Calculated properties

| Formula | Space group | System | Functional | Average volume per atom [Å³ per atom] |
|---|---|---|---|---|
| TiMoSeS | P3m1 | - | DFT-PBE | 15.8 |
| Ga2NAs | P3m1 | - | DFT-PBEsol | 16.6 |
| NiCoPd2Ge2Si2 | No. 6 | superlattice with a 1 + 1 repeat | DFT-PBEsol | 13.8 |
| ordered Sn0.5Ge0.5Se0.25S0.25Te0.5 | No. 6 | superlattice with a 2 + 2 repeat | rev-vdW-DF2 | 27.6 |